DFT results

Within r2SCAN meta-GGA, an In atom (bonded to 5 O; 3.23 Å from the defect) at an O vacancy (charge +2; the missing O was bonded to 1 In, 1 Ga and 1 Zn; nearest metals Ga at 2.1 Å, In at 2.4 Å, Zn at 2.4 Å, Zn at 2.8 Å and In at 3.2 Å) in amorphous InGaZnO4 of low density (5.24 g/cm³) (remark: such values missed their lab check, which had only other elements; a learned potential made the glass) is found to have a ¹¹⁵In C_Q of -201 MHz and an asymmetry parameter η of the electric field gradient tensor of 0.19.